DFT results

[PET-OMAD-S (machine-learned potential)] HgCd2S2Se [R3m, rhombohedral]: V/N = 26.0 Å³ per atom
[rigid-ion Morse (force field)] MgZnO2 [I41/amd], -0.75% biaxial strain in the (001) plane: total energy per atom referenced to zero strain = 1.136 meV atom⁻¹, ⟨σ∥⟩ (tension positive) = -2.666 GPa
[DFT (PBEsol)] In3GaTeS3 [Pm, monoclinic], (001)-plane biaxial strain: +1.5% (remark: without LO-TO splitting): ω_max(Γ) = 325 1/cm
[r2SCAN meta-GGA] In4AlGaP2As4 [Cm]: hole eff. mass (directional harmonic avg.) = 0.132 m_e, ω_max(Γ) of the simulation cell = 356.0 1/cm, E_mix (ref. In2AlPAs2 and In2GaPAs2, both P3m1) = 0.742 meV atom⁻¹
[HSE06+D3(BJ)] 1T-VS2, shear strain of +2.25% between the [11-20] and [0001] directions: lowest zone-centre optic mode frequency (negative when imaginary) = 205.1 1/cm
[optB88-vdW] Ta4Rh [I4/m, tetragonal]: formation enthalpy = -0.23 eV atom⁻¹
[PBEsol+DMFT] V10CrMo [C2/m, monoclinic]: calculated energy band gap = 0.00 eV
[DFT-LDA] SrGe2S3 [P-3m1, trigonal]: Debye temperature from elastic constants = 380.0 K